Simulation summary

KNaTl₂Cl₈ (I-4) by TASK → theoretical minimum direct band gap 3.175 eV
ScBiO4 (Cmmm), -0.5% biaxial strain in the (010) plane by hybrid DFT (HSE06) → theoretical minimum direct band gap 1.983 eV, median energy of optical transitions 8.791 eV, total energy per atom referenced to zero strain 1.165 meV atom⁻¹, mean in-plane normal stress in the tension-positive convention -2.499 GPa
SrTi3O7 (P21/m), -2% uniaxial strain along [100] by hybrid DFT (HSE06) → theoretical minimum direct band gap 4.344 eV
Pd₂TeSeO₆ (Cm), under uniaxial strain of +1% in the [010] direction by GW (G0W0@HSE06) → theoretical minimum direct band gap 3.084 eV